Computed values

the reaction SiBr2I2* → SiBrI2* + Br* on Si-terminated ZrSi2(021) (axes c < a < b)
functional: RPBE//rev-vdW-DF2
remark: not checked against measurements
ΔE_rxn (species adsorbed separately): -1.07 eV

amorphous indium gallium zinc oxide with an atomic ratio of In:Ga:Zn = 2:3:1, O atom (bonded to 3 Ga; 2.57 Å from the defect) at an O vacancy holding one H (charge +1; as H on metal; the missing O was bonded to 1 In, 2 Ga and 1 Zn; nearest metals Ga at 2.0 Å, Zn at 2.1 Å, In at 2.3 Å, Ga at 2.4 Å and Ga at 3.4 Å)
functional: r2SCAN meta-GGA
remark: such values missed their lab check; a learned potential made the glass; includes a lasting rearrangement of the glass
¹⁷O quadrupolar coupling constant C_Q: 5.93 MHz
quadrupolar asymmetry parameter ηQ: 0.49

fluorinated m-HfO2(-111) at a coverage of 18.3 F atoms nm⁻², Al atom (bonded to 3 Cl, and to F of the surface) of intact adsorbed AlCl3, adsorbed at a surface density of 0.76 × 10¹⁴ per cm²
functional: r²SCAN+rVV10
remark: the surface is metastable, as it has a lower form; a bond of the surface opens
shortest Al–Cl bond length: 2.07 Å
longest Al–Cl bond: 2.26 Å
Al–F bond length to the surface: 1.77 Å
height relative to the topmost heavy atom of the surface before adsorption: 1.7 Å

non-crystalline GeSe, reaction Ge-Ge + CH3OH → Ge-OCH3 + H-Ge of one molecule with one Ge-Ge bond, scission of a representative 2.72 Å Ge–Ge bond, attacked end attached to 2 Se and 1 Ge, leaving end to 2 Se and 2 Ge at 114°, 115° and 127° relative to the scissile bond
functional: PBE0-D3(BJ) on r²SCAN+rVV10 geometries
remark: a learned potential made the glass
calculated Γ-point band gap of the cell before the molecule is introduced: 1.99 eV
calculated HOMO–LUMO gap of the reactant-complex cell at Γ: 2.07 eV
calculated zone-center band gap of the transition-state supercell: 2.08 eV
calculated Eg(Γ) of the product cell: 2.16 eV

reaction Ir(C2H4)2(Cp)* → Ir(C2H4)(Cp)* + C2H4* on Ir(211) precovered with 7.7 CO per nm², supercell area of 1.82 nm²
functional: r²SCAN+rVV10//rev-vdW-DF2
remark: the same calculation in rev-vdW-DF2 missed its lab check on clean surfaces' barriers
intrinsic activation energy of the surface step, from the adsorbed reactant: 0.09 eV

2H-AlN, Sc-C pair (Sc(Al)–C(N)), charge 0, spin 1/2, about C3v symmetry, nucleus: Sc with 3 N at 2.04 to 2.05 Å and 1 C at 2.12 Å, part of the defect, 2.12 Å from the atom with the most spin
functional: DD-PBE0 on HSE06 geometries
Voronoi spin population of the atom: 0.136 electrons

the transition state for diffusion of F into the Ru(10-11) surface, 1.5 F atoms/nm², between its most stable site up to 2.15 Å deep and that 2.15 to 4.3 Å deep
functional: rev-vdW-DF2
remark: the saddle leads to a state with a displaced host atom
frequency ν of the softer of the two F vibrations perpendicular to the diffusion path, host held fixed: 396 1/cm
F vibrational frequency (higher of two transverse modes, frozen lattice): 429 1/cm

MeOH adsorbed on β-Si3N4(0001) with 6.0 Cl and 6.0 NH per nm², coverage 0.67 per nm², intact
functional: r²SCAN+rVV10
remark: not checked against measurements
binding energy to the surface (negative if bound): -0.25 eV

In-Ga-O in the amorphous phase (In:Ga at. ratio 1:5), Ga atom (with a share of the trapped electrons; neighbours O at 1.89, 2.05 and 2.08 Å; H at 2.08 Å; nearest metal Ga at 2.77 Å; 1.44 Å from the defect) at an O vacancy holding one H (charge -1; as H on metal; the missing O was bonded to 4 Ga; nearest metals Ga at 1.4 Å, Ga at 1.8 Å, Ga at 2.3 Å, Ga at 2.5 Å and Ga at 3.3 Å)
functional: r2SCAN meta-GGA
remark: a learned potential made the glass; it may ionize in a larger cell; metals trap two of the electrons, and in HSE06 such forms are almost never as stable as charge +1
excess s-electron population in the atomic sphere over that of the same atom in the absence of the defect: 0.16

MoO2Br2* → MoOBr2* + O* on the Si-terminated tetragonal MoSi2(112) surface with 6.5 CH3/nm² preadsorbed, supercell area of 1.24 nm²
functional: harmonic transition-state theory on RPBE//rev-vdW-DF2
remark: the surface itself rearranges; the layer rearranges into a higher form than its reference, and a lower one may exist; it may split as it lands; the layer has a lower arrangement that the search missed; the saddle has no imaginary mode on a rigid slab; may include a further rebuilding of the surface; may be too fast, as any rise to the separated fragments isn't counted; the reactant is unbound in this method, so this means little
decadic logarithm of the forward rate coefficient in s⁻¹ at 200 °C: 8.5
decadic logarithm of the forward rate coefficient in s⁻¹ at 300 °C: 9.2
decadic logarithm of the forward rate coefficient in s⁻¹ at 400 °C: 9.7

reaction Sc(Me-amd)3(g) + 1/2 Si2H6(g) → ScSi(s) + 3 C2H4(g) + 6 HCN(g) + 6 H2(g), Me-amd: N,N'-dimethylacetamidinate
functional: rev-vdW-DF2
remark: this method missed its lab check, putting depositions too far uphill
ΔE_elec of reaction: 14.39 eV
free energy of reaction, ΔGr, at 200 °C and a partial pressure of 1 bar for each gas: 3.62 eV
free energy of reaction, ΔGr, at 300 °C and a partial pressure of 1 bar for each gas: 1.73 eV
free energy of reaction, ΔGr, at 400 °C and a partial pressure of 1 bar for each gas: -0.16 eV

borosilicate glass (4 B : 15 Si) with a single W interstitial, q = +3, EF = Eg/2 above the VBM, average of the lowest-energy sites of all cells
functional: r²SCAN+rVV10 on r²SCAN geometries
remark: not checked against measurements; the glass is a bond-switching model
E_sol (ref. bulk W): 10.08 eV
solution energy relative to a free tungsten atom: 1.72 eV

TiN in Fm-3m, randomly placed W atoms on Ti sites, 2.9 per 100 lattice sites, or 6% of the Ti sites
functional: DFT (PBEsol)
rms displacement u_rms of atoms from their lattice sites: 0.02 Å
ε_max, largest principal strain against the volume-matched perfect crystal, in any cell, ±2 pp: 0.2 %

initially clean Mo(110) surface with H at a coverage of 4.8 × 10¹⁴ cm⁻², recoil ejection of MoH from the surface, whole-group outward normal kick of MoH (shared ligands counted), surface bonds 10 Mo-Mo + 1 Mo-H + 2 H-Mo, Mo depth 1.10 Å below the highest atom, 0.84 nm² cell at 0 K
functional: PBEsol on r²SCAN geometries
remark: the same calculation in r2SCAN missed its lab check on differences between elements' cohesive energies
unrelaxed binding energy of MoH (cost of removal as a neutral unit, all atoms fixed): 10.12 eV

cubic Y2O3 in Ia-3, #206, H-Hf pair (H(i)–Hf(Y)), charge 0, on the Y site with 6 O at 2.28 Å, atom: Hf with 6 O at 2.06 to 2.14 Å, part of the defect
functional: r²SCAN ΔSCF
remark: such values missed their lab check, which had only other elements; the frozen core may make Hf's shifts 10 to 20% too large
Hf 4f core-level binding energy shift relative to substitutional Hf on the Y site in charge state +1: -0.30 eV
initial-state term of ΔEB(Hf 4f) (reference: Hf on the Y site, defect charge +1): -0.31 eV
final-state component of the Hf 4f CLS (vs. Hf_Y with q = +1): 0.01 eV

Sc at the Σ5 (001) twist grain boundary in fcc Cu, substituting for Cu, 1.56 solute atoms per nm²
functional: r2SCAN meta-GGA
smallest distance between an scandium atom and any copper atom: 2.70 Å
net Bader charge of the Sc solute atom: 1.58 e
expansion normal to the boundary relative to the clean boundary: 0.11 Å

near-interface oxygen vacancy in a-HfO2/a-SiO2, structural model 2, 0.6 Å into the amorphous SiO2 from interface 1, total charge 0, reaction: the O vacancy + H2 → 2 H on its cations
functional: HISS + transition-state theory with a kT/h prefactor
remark: one path at one site in one model; the bonds that change differ from those named; not checked against measurements
log10(k_forward [s⁻¹]), ZPE included, at 125 °C: -16.9
log10(k_forward [s⁻¹]), ZPE included, at 400 °C: -4.5
log10 kr (s⁻¹, ZPE-corrected, T = 125 °C): -21.4
log10 kr (s⁻¹, ZPE-corrected, T = 400 °C): -7.2

alpha-quartz SiO2 in P3221, #154, K-B pair (K(i)–B(Si)), charge +1, spin 1/2, about C1 symmetry, nucleus: O with 2 Si at 1.59 to 1.62 Å, 2.6 Å from the atom with the most spin
functional: HSE06 hybrid DFT
¹⁷O HFC principal value Aii (lowest in magnitude): 1.12 MHz
principal component of A(¹⁷O) with the second-largest magnitude: 1.54 MHz
largest-magnitude principal value of the ¹⁷O hyperfine tensor: -9.34 MHz
core-polarization contribution to the ¹⁷O isotropic hyperfine coupling constant: 2.60 MHz

diamond cubic Si in Fd-3m, #227, In-Ga pair (In(Si)–Ga(Si)), M_tot = 0 μ_B at q = 0, M_tot = 1 μ_B at q = -1
functional: r2SCAN meta-GGA
remark: such barriers missed their lab check, and real ones can be far lower
Marcus electron-capture barrier, q = 0: 0.08 eV
Marcus barrier for valence-band hole capture by the -1 charge state: 0.11 eV

monoclinic ZrO2, N-Al pair (N(O)–Al(Zr)), charge +1, spin 1/2, on the O site with 3 Zr at a mean 2.09 Å, about C1 symmetry, nucleus: Zr with 7 O at 2.01 to 2.36 Å, 3.28 Å from the atom with the most spin
functional: r²SCAN on HSE06 geometries
remark: this charge is never the stable one
CQ(⁹¹Zr): 34.0 MHz
Voronoi spin population of the atom: 0.010 electrons

gaseous Mo(NCMe)2⁻, quartet, anion of: bis(acetonitrile)molybdenum
functional: B2GP-PLYP-D3(BJ)//ωB97X-D3(BJ)
E_elec(S = 1/2) − E_elec(S = 3/2): 0.02 eV

gas-phase dissociative electron attachment e⁻ + NbCl5(PMe3) → NbCl5⁻ + PMe3
functional: PBE0-D3(BJ)//ωB97X-D3(BJ)
remark: not checked against measurements
thermochemical threshold at 0 K: -1.76 eV

Ga-Zn-O in the amorphous phase (Ga:Zn at. ratio 1:1), O atom (bonded to 1 Ga and 2 Zn; 2.93 Å from the defect) at an O vacancy holding one H (charge +1; as H on metal; the missing O was bonded to 1 Ga and 2 Zn; nearest metals Zn at 2.0 Å, Ga at 2.1 Å, Zn at 2.3 Å, Ga at 2.9 Å and Ga at 3.2 Å)
functional: r2SCAN meta-GGA
remark: such values missed their lab check; a learned potential made the glass
¹⁷O quadrupolar coupling constant C_Q: 5.25 MHz
quadrupolar asymmetry parameter ηQ: 0.74

In-Zn-O in the amorphous phase (In:Zn at. ratio 2:1), In atom (bonded to 5 O; 2.98 Å from the defect) at interstitial H (charge -1; as H on metal; nearest metals In at 1.9 Å, In at 2.0 Å, In at 2.2 Å, In at 3.0 Å and Zn at 3.3 Å)
functional: LAK on r²SCAN geometries
remark: such values missed their lab check, which had only other elements; a learned potential made the glass; usually not the lowest form at this charge; includes a lasting rearrangement of the glass
¹¹⁵In NMR quadrupolar coupling parameter C_Q: 318 MHz